First-principles data

half-Heusler ZrPdPb / LDA / electron effective mass 0.51 mₑ
MnIr3Al2 (P-3m1, #164), at 20 GPa / vdW-DF-C09 / magnetization M 0.67 μB per atom
Na2AlH5 (P4/mmm, #123), +3.6% biaxial strain in the (110) plane, other dimensions held / r2SCAN / hole effective mass mh* harmonically averaged over directions 1.007 mₑ / optical transition energy (median) 7.424 eV / energy relative to the unstrained structure 5.856 meV atom⁻¹ / mean in-plane stress σ∥ (positive = tensile) 2.171 GPa
ordered In0.5Al1.5BN3 (P3m1, #156), at 10 GPa / HSE06@PBE / computed minimum vertical band gap 2.260 eV
CsRbBa2P2 (P-4m2) / r2SCAN / elastic tensor component C13 13.21 GPa / elastic tensor component C33 42.16 GPa / elastic tensor component C44 3.25 GPa / Hill-averaged Poisson ratio 0.369 / longitudinal sound speed in the polycrystalline material 2.896 km/s / aggregate shear-wave velocity VS 1.320 km/s
CrTi2MoN4 (R3m, #160) / PBEsol / theoretical density 6.737 g/cm^3 / mean NN distance 2.075 Å / a 2.958 Å / lattice constant c 29.24 Å / mean bond length between the Mo site and its 6 nearest neighbours 2.157 Å
ordered Sr0.5Ca0.5O (P-3m1, #164), P-3m1 order with 38% unlike pairs / MACE-MPA-0 (machine-learned potential) / energy per atom referenced to the P-3m1-ordered phase with 25% unlike pairs 0.236 meV atom⁻¹
MgTaCu4 (F-43m, #216) / rSCAN / electronic DOS in a window of about ±0.2 eV centered on the Fermi energy 0.633 states/eV per atom